DFT results

crystal	method	d_min(C–Si), adsorbate C to surface Si [Å]	d_min(H–Mo), adsorbate H to surface Mo [Å]	longest C–C bond in the adsorbed species [Å]
CH3CH2CH2CH2 adsorbed on Mo/Si-terminated tetragonal MoSi2(110)	rev-vdW-DF2	1.95	2.02	1.53